Simulation summary

- Co₅Nb [#216]: AM05 electronic DOS in a window of about ±0.4 eV centered on the Fermi energy 1.454 states/eV per atom, electron spin polarization in an energy window around EF -61.60 %, maximum site-projected spin moment 1.581 μB
- NbSr₂O₄ [#139]: r2SCAN+rVV10 electronic DOS in a window of about ±0.4 eV centered on the Fermi energy 0.355 states/eV per atom
- Ni₄Ti₃ [#148], substitutional Rh impurity at the Ti site (Rh_Ti), 1 in every 12 substituted: PBEsol electronic DOS in a window of about ±0.4 eV centered on the Fermi energy 0.848 states/eV per atom
- Sc₅Sb₄Bi [#71], neutral native Sc interstitial (Scᵢ), 30-atom supercell: r²SCAN electronic DOS in a window of about ±0.4 eV centered on the Fermi energy 0.387 states/eV per atom
- Ga₂Au₂Sb [#194], neutral Sb vacancy (V_Sb), 30-atom supercell: LDA electronic DOS in a window of about ±0.4 eV centered on the Fermi energy 0.359 states/eV per atom
- Ga₂ZnY [#123], neutral native Y interstitial (Yᵢ), 32-atom supercell: LDA electronic DOS in a window of about ±0.4 eV centered on the Fermi energy 0.461 states/eV per atom
- RhZn15 [P312], neutral Zn vacancy (site 2 of 5), 48-atom cell: HSE06 electronic DOS in a window of about ±0.4 eV centered on the Fermi energy 0.219 states/eV per atom
- Ir₃NbY₂ [#194], substitutional Ta impurity at the Y site (Ta_Y), 1 in every 12 substituted: HSE06 electronic DOS in a window of about ±0.4 eV centered on the Fermi energy 0.529 states/eV per atom
- Cu₂Ag₂Pt₃ [#12]: HISS electronic DOS in a window of about ±0.4 eV centered on the Fermi energy 0.298 states/eV per atom
- Ru₂Ba₃NaO₉ [#164], substitutional Sr impurity at the Ba site (Sr_Ba) (site 1 of 2), 1 in every 6 substituted: r2SCAN+SOC electronic DOS in a window of about ±0.4 eV centered on the Fermi energy 0.616 states/eV per atom
- MoZrSe₃Te [#156], substitutional P impurity at the Se site (P_Se) (site 3 of 3), 1 in every 12 substituted: MVS electronic DOS in a window of about ±0.4 eV centered on the Fermi energy 0.306 states/eV per atom
- Pt₃Si [#62], substitutional Au impurity at the Pt site (Au_Pt) (10-fold site), 8.33% Au doping: HSE06 electronic DOS in a window of about ±0.4 eV centered on the Fermi energy 0.240 states/eV per atom
- WSi4C5 [R3m], Ga substituting for Si (site 4 of 4), 1 in 16: GFN1-xTB (tight binding) (remark: doubtful: the cells may differ in a second way, such as a distortion that only some of them made, so their differences needn't come from the stated change) electronic DOS in a window of about ±0.4 eV centered on the Fermi energy 0.180 states/eV per atom
- CdI2-type HfTe₂, substitutional S impurity at the Te site (S_Te), 1 in every 18 substituted: r2SCAN+D3(BJ) electronic DOS in a window of about ±0.4 eV centered on the Fermi energy 0.178 states/eV per atom
- Hf₄Se₅Te₃ [#156], substitutional Sb impurity at the Se site (Sb_Se) (site 3 of 5), 1 in every 15 substituted: OFR2 (remark: doubtful: the average over energy may be far from the value at the Fermi level itself, and can even change the other way) electronic DOS in a window of about ±0.4 eV centered on the Fermi energy 0.226 states/eV per atom
- AlInPd₂Ba [#67], substitutional Y impurity at the Ba site (Y_Ba), 1 in every 6 substituted: PBEsol electronic DOS in a window of about ±0.4 eV centered on the Fermi energy 0.538 states/eV per atom
- V3Ni5 [Pbam]: r2SCAN+rVV10 electronic DOS in a window of about ±0.4 eV centered on the Fermi energy 0.971 states/eV per atom
- Ti4Co [I4/m]: r²SCAN electronic DOS in a window of about ±0.4 eV centered on the Fermi energy 1.207 states/eV per atom
- Ca2Ir3RhP4 [C222], Te substituting for P (site 1 of 3), 1 in 12: r2SCAN+SOC electronic DOS in a window of about ±0.4 eV centered on the Fermi energy 0.431 states/eV per atom
- Al₂NiO₄ [#141]: r²SCAN electronic DOS in a window of about ±0.4 eV centered on the Fermi energy 0.431 states/eV per atom, electron spin polarization in an energy window around EF -100 %, maximum site-projected spin moment 1.643 μB
- Mg₄BaGe₂Si [#123]: MGGAC electronic DOS in a window of about ±0.4 eV centered on the Fermi energy 0.112 states/eV per atom
- cubic SnNb₃, substitutional Li impurity at the Nb site (Li_Nb), 1 in every 24 substituted: r²SCAN electronic DOS in a window of about ±0.4 eV centered on the Fermi energy 0.932 states/eV per atom
- Co₁₂Y₂P₇ [#174]: r2SCAN+rVV10 (remark: doubtful: the cells may differ in a second way, such as a distortion that only some of them made, so their differences needn't come from the stated change) electronic DOS in a window of about ±0.4 eV centered on the Fermi energy 0.425 states/eV per atom, electron spin polarization in an energy window around EF 12.28 %, maximum site-projected spin moment 1.447 μB
- FeScGe [#129], substitutional Co impurity at the Fe site (Co_Fe), 1 in every 8 substituted: PBEsol electronic DOS in a window of about ±0.4 eV centered on the Fermi energy 0.963 states/eV per atom, electron spin polarization in an energy window around EF -31.81 %, cell spin magnetic moment 7.223 μB, maximum site-projected spin moment 1.486 μB